DFT results

formula; case; method; remark; result
methylated amorphous SiO2 (a model of SiOCH), with 2.8 Si-CH3 and 1.4 OH per nm²; reaction O-H* + hexyne → O-(hexyne·H)* (hexyne = 3-hexyne), 1.45 nm² cell; r2SCAN+rVV10; "one patch of a glass that a learned potential made; the slab may have a lower form"; "partial charge of the reacting O atom at the transition state from Bader analysis -1.51 e; partial charge of the reacting H atom at the transition state from Bader analysis 0.37 e"
HfO2 (amorphous, bare surface); reaction HfCl4 → HfCl3* + Cl*, 1.19 nm² cell; r2SCAN+rVV10; "an unconfirmed saddle; one patch of a glass that a learned potential made; other bonds change too"; "partial charge of the reacting O atom at the transition state from Bader analysis -1.34 e; partial charge of the reacting Cl atom at the transition state from Bader analysis -0.71 e"
amorphous Al2O3 with 7.2 OH per nm²; "reaction [C5H7O2]* + Mo(cht)(CO)3 → [C5H7O2]Mo(cht)(CO)2* + CO (Mo(cht)(CO)3 = tricarbonyl(cycloheptatriene)molybdenum) at a full inhibitor layer of acetylacetone (enol) (bound by Hacac + OH* → C5H7O2* + H2O; 3.6 per nm²), 1.11 nm² cell"; r2SCAN+rVV10; "an unconfirmed saddle; one patch of a glass that a learned potential made; the slab has a lower form"; "partial charge of the reacting O atom at the transition state from Bader analysis -1.24 e; partial charge of the reacting Mo atom at the transition state from Bader analysis 1.45 e; partial charge of the reacting C atom at the transition state from Bader analysis 1.10 e"
amorphous TiO2 with 4.1 OH per nm²; "reaction O-[C5H13O2Si]* + HfCl4 → O-HfCl3* + [C5H13O2Si]Cl* at a full inhibitor layer of trimethoxy(propyl)silane (bound by Si(nPr)(OMe)3 + H* → SiC5H13O2* + CH4O; 2.0 per nm²), less one molecule per cell,, 1.46 nm² cell"; r2SCAN+rVV10; one patch of a glass that a learned potential made; "partial charge of the reacting O atom at the transition state from Bader analysis -1.24 e; partial charge of the reacting Si atom at the transition state from Bader analysis 3.09 e; partial charge of the reacting Hf atom at the transition state from Bader analysis 2.55 e; partial charge of the reacting Cl atom at the transition state from Bader analysis -0.73 e"